Computed values

crystal & case & theory & remark & result \\
\hline
single gas-phase pair of neutral F and Ni atoms & lowest-energy state found, with respect to the isolated atoms & scalar-relativistic Hartree-Fock & not checked against measurements & interaction energy ΔE$_{int}$ at 0.9 Å 55.66 eV; interaction energy ΔE$_{int}$ at 1 Å 33.36 eV; interaction energy ΔE$_{int}$ at 1.1 Å 19.25 eV; interaction energy ΔE$_{int}$ at 1.2 Å 10.19 eV; interaction energy ΔE$_{int}$ at 1.3 Å 4.520 eV; interaction energy ΔE$_{int}$ at 1.4 Å 1.024 eV \\
K–K pair (neutral atoms, isolated) & lowest-energy state found, with respect to the isolated atoms & scalar-relativistic PBE0 & not checked against measurements & interaction energy ΔE$_{int}$ at 0.5 Å 841.9 eV; interaction energy ΔE$_{int}$ at 0.6 Å 516.7 eV; interaction energy ΔE$_{int}$ at 0.7 Å 338.5 eV; interaction energy ΔE$_{int}$ at 0.8 Å 218.6 eV; interaction energy ΔE$_{int}$ at 0.9 Å 142.0 eV; interaction energy ΔE$_{int}$ at 1 Å 96.39 eV \\
single gas-phase pair of neutral Ar and Os atoms & lowest-energy state found, with respect to the isolated atoms & scalar-relativistic r2SCAN & not checked against measurements & interaction energy ΔE$_{int}$ at 0.3 Å 7907.4 eV; interaction energy ΔE$_{int}$ at 0.35 Å 5293.9 eV; interaction energy ΔE$_{int}$ at 0.4 Å 3655.6 eV; interaction energy ΔE$_{int}$ at 0.45 Å 2572.6 eV; interaction energy ΔE$_{int}$ at 0.5 Å 1851.0 eV; interaction energy ΔE$_{int}$ at 0.6 Å 1026.0 eV \\
single gas-phase pair of neutral Ar and Xe atoms & lowest-energy state found, with respect to the isolated atoms & scalar-relativistic Hartree-Fock & the same calculation in r2SCAN missed its lab check on noble gases' repulsion below 80 eV & interaction energy ΔE$_{int}$ at 2 Å 10.09 eV; interaction energy ΔE$_{int}$ at 2.2 Å 5.781 eV; interaction energy ΔE$_{int}$ at 2.4 Å 3.255 eV; interaction energy ΔE$_{int}$ at 2.6 Å 1.806 eV; interaction energy ΔE$_{int}$ at 2.8 Å 0.989 eV; interaction energy ΔE$_{int}$ at 3 Å 0.536 eV \\